hexagonal GaN, Be–Zn defect pair (BeGa–ZnGa), charge -1, spin 1/2, about C1 symmetry, nucleus: Zn with 4 N at 1.97 to 2.30 Å, part of the defect, 2.3 Å from the atom with the most spin / HSE06 (remark: the isotropic part lacks core polarization) / isotropic hyperfine coupling constant of ⁶⁷Zn: -44.6 MHz / ⁶⁷Zn dipolar hyperfine coupling T (A∥ = a_iso + 2T): 6.86 MHz